DFT results

Calculations on Y2B3 (space group Cmcm) with r²SCAN yield an rms Fermi velocity of 4.54 10⁵ m/s, an intraband plasma frequency for a-axis polarisation of 2.86 eV, a plasma frequency for light polarized along b of 2.25 eV and a plasma energy along the c direction of 4.58 eV.

Calculations on Ti3In2 (space group P4/m) with r²SCAN yield an rms Fermi velocity of 1.90 10⁵ m/s, an intraband plasma frequency for a-axis polarisation of 1.49 eV, a plasma frequency for light polarized along b of 1.49 eV and a plasma energy along the c direction of 1.67 eV.

With r²SCAN, we obtain for B27 titanium monosilicide an rms Fermi velocity of 3.81 10⁵ m/s, an intraband plasma frequency for a-axis polarisation of 2.43 eV, a plasma frequency for light polarized along b of 2.51 eV and a plasma energy along the c direction of 2.46 eV.

Calculations on T2-V5SiB2 with r²SCAN yield an rms Fermi velocity of 3.08 10⁵ m/s, an intraband plasma frequency for a-axis polarisation of 2.94 eV, a plasma frequency for light polarized along b of 2.94 eV and a plasma energy along the c direction of 3.23 eV.

Calculations on In3Se2S2 (space group C2/m) with r²SCAN yield an rms Fermi velocity of 7.94 10⁵ m/s, an intraband plasma frequency for a-axis polarisation of 1.75 eV, a plasma frequency for light polarized along b of 4.03 eV and a plasma energy along the c direction of 4.01 eV.

With r²SCAN, we obtain for In4GeS3 (space group I4/mmm) an rms Fermi velocity of 9.22 10⁵ m/s.

With r²SCAN, we obtain for Pt2CuAl (space group P4/mmm) an rms Fermi velocity of 7.42 10⁵ m/s, an intraband plasma frequency for a-axis polarisation of 3.79 eV, a plasma frequency for light polarized along b of 3.79 eV and a plasma energy along the c direction of 5.18 eV.

Calculations on Ni2Ir (space group Immm) with r²SCAN yield an rms Fermi velocity of 3.96 10⁵ m/s, an intraband plasma frequency for a-axis polarisation of 6.74 eV, a plasma frequency for light polarized along b of 4.57 eV and a plasma energy along the c direction of 4.81 eV.

Calculations on Sc2PdGe (space group P2_1/m) with r²SCAN yield an rms Fermi velocity of 3.73 10⁵ m/s, an intraband plasma frequency for a-axis polarisation of 1.25 eV, a plasma frequency for light polarized along b of 1.13 eV and a plasma energy along the c direction of 2.72 eV.

Calculations on Li4SrPt (space group Pmma) with r²SCAN yield an rms Fermi velocity of 5.26 10⁵ m/s, an intraband plasma frequency for a-axis polarisation of 4.06 eV, a plasma frequency for light polarized along b of 3.44 eV and a plasma energy along the c direction of 3.24 eV.

With r²SCAN, we obtain for ZrCuGe (space group Pnma) an rms Fermi velocity of 3.89 10⁵ m/s, an intraband plasma frequency for a-axis polarisation of 3.77 eV, a plasma frequency for light polarized along b of 2.70 eV and a plasma energy along the c direction of 2.83 eV.

With r²SCAN, we obtain for Sc3AlN (space group Pm-3m) an rms Fermi velocity of 3.57 10⁵ m/s.

With r²SCAN, we obtain for cubic SrVO3 (space group Pm-3m) an rms Fermi velocity of 4.14 10⁵ m/s, an intraband plasma frequency for a-axis polarisation of 3.27 eV, a plasma frequency for light polarized along b of 3.27 eV and a plasma energy along the c direction of 3.27 eV.

Calculations on TiCu2P (space group I4_1/amd) with r²SCAN yield an rms Fermi velocity of 3.06 10⁵ m/s, an intraband plasma frequency for a-axis polarisation of 3.31 eV, a plasma frequency for light polarized along b of 3.31 eV and a plasma energy along the c direction of 2.71 eV.

Calculations on Nb5Se4 (space group I4/m) with r²SCAN yield an rms Fermi velocity of 3.46 10⁵ m/s, an intraband plasma frequency for a-axis polarisation of 2.65 eV, a plasma frequency for light polarized along b of 2.65 eV and a plasma energy along the c direction of 3.62 eV.

With r²SCAN, we obtain for Ir2InB2 (space group Cmmm) an rms Fermi velocity of 7.63 10⁵ m/s, an intraband plasma frequency for a-axis polarisation of 6.91 eV, a plasma frequency for light polarized along b of 4.60 eV and a plasma energy along the c direction of 5.40 eV.

With r²SCAN, we obtain for YRh2Si (space group Fm-3m) an rms Fermi velocity of 4.66 10⁵ m/s, an intraband plasma frequency for a-axis polarisation of 4.17 eV, a plasma frequency for light polarized along b of 4.17 eV and a plasma energy along the c direction of 4.17 eV.

Calculations on Sr2HgN (space group Cmcm) with r²SCAN yield an rms Fermi velocity of 4.04 10⁵ m/s, an intraband plasma frequency for a-axis polarisation of 3.37 eV, a plasma frequency for light polarized along b of 1.13 eV and a plasma energy along the c direction of 2.87 eV.

Calculations on Pd4Sn (space group I4/m) with r²SCAN yield an rms Fermi velocity of 7.05 10⁵ m/s, an intraband plasma frequency for a-axis polarisation of 6.03 eV, a plasma frequency for light polarized along b of 6.03 eV and a plasma energy along the c direction of 5.82 eV.

Calculations on TiTa3N4 (space group Pm-3m) with r²SCAN yield an rms Fermi velocity of 9.98 10⁵ m/s, an intraband plasma frequency for a-axis polarisation of 10.20 eV, a plasma frequency for light polarized along b of 10.20 eV and a plasma energy along the c direction of 10.20 eV.

With r²SCAN, we obtain for AcPd2Sn2 (space group Fddd) an rms Fermi velocity of 4.96 10⁵ m/s and an ω_p,mid/ω_p,min of 1.03.

Calculations on NbAu (space group P4/nmm) with r²SCAN yield an rms Fermi velocity of 2.98 10⁵ m/s, an intraband plasma frequency for a-axis polarisation of 3.46 eV, a plasma frequency for light polarized along b of 3.46 eV and a plasma energy along the c direction of 2.54 eV.

Calculations on HfMoTc2 (space group Fm-3m) with r²SCAN yield an rms Fermi velocity of 5.22 10⁵ m/s, an intraband plasma frequency for a-axis polarisation of 3.92 eV, a plasma frequency for light polarized along b of 3.92 eV and a plasma energy along the c direction of 3.92 eV.

With r²SCAN, we obtain for Nb2Si (space group I4/mcm) an rms Fermi velocity of 3.32 10⁵ m/s, an intraband plasma frequency for a-axis polarisation of 2.87 eV, a plasma frequency for light polarized along b of 2.87 eV and a plasma energy along the c direction of 3.85 eV.